Computed values

| Formula | System | Theory | Remark | Result |
|---|---|---|---|---|
| InGaZnO₄ (amorphous) | O atom (bonded to 1 In, 2 Ga and 1 Zn; 3.41 Å from the defect) at interstitial H (charge -1; as a hydroxyl; nearest metals Zn at 2.5 Å, Zn at 2.6 Å, In at 2.6 Å, In at 2.8 Å and Ga at 2.9 Å) | r²SCAN | such values missed their lab check; a learned potential made the glass; metals trap two of the electrons, and in HSE06 such forms are almost never as stable as charge +1; includes a lasting rearrangement of the glass | C_Q(¹⁷O) 2.29 MHz; η (EFG) 0.42 |
| amorphous SiO2 with 4.1 OH per nm² | reaction Mo(CO)6 → Mo(CO)5* + CO at a full inhibitor layer of HCOOH (bound by HCOOH + OH* → CHO2* + H2O; 4.1 per nm²), less one molecule per cell,, 1.45 nm² cell, gas at 10 Pa | transition-state theory on optB88-vdW//r2SCAN+rVV10 | not checked against measurements; one patch of a glass that a learned potential made; the slab has a lower form; with estimated vibrations | common logarithm of the forward reaction rate coefficient (per second, from the adsorbed state) at 250 °C -5.2 |